{"formula": "atomic H adsorbed on Al-terminated θ-CuAl2(001) precovered with 19.2 H per nm²", "case": "slab area 1.46 × 10⁻¹⁴ cm² per cell", "xc": "optB88-vdW//rev-vdW-DF2", "remark": "the same calculation in rev-vdW-DF2 missed its lab check on clean surfaces", "energy of formation from H2(g) [eV]": -0.16, "weakening of adsorption relative to the clean surface (positive if weaker) [eV]": -0.02}
{"formula": "interstitial Zn in amorphous Ti35Al15N50", "case": "relaxed from the largest voids, site-averaged", "xc": "RPBE on r²SCAN geometries", "remark": "the same calculation in r2SCAN missed its lab check; a learned potential made the glass; single hops understate the barrier to diffusion", "smallest single-jump activation barrier [eV]": 1.20, "saddle-point energy of the lowest-barrier hop relative to bulk Zn [eV]": 2.66}
{"formula": "hydroxylated anatase TiO2(001) surface (4.7 terminal OH/nm²)", "case": "C atom (bonded to 3 H and C) of intact adsorbed MeCHO, coverage = 0.78/nm2", "xc": "HSE06 ΔSCF on r²SCAN+rVV10 geometries", "remark": "the real surface's full reconstruction is left out; at best metastable, as a reacted form is lower", "C 1s BE (vs. E_vac of the adsorbate-free surface, one-point calibration to experiment) [eV]": 291.30}
{"formula": "gas-phase dissociative ionization e⁻ + IrCp(CO)(NCMe) → IrCp(NCMe)⁺ (rearranged) + CO + 2 e⁻", "case": "NCMe: acetonitrile", "xc": "ωB97M-V//ωB97X-D3(BJ)", "remark": "not checked against measurements; far from the other functionals", "minimum energy thermochemically required for the reaction at 0 K [eV]": 8.35}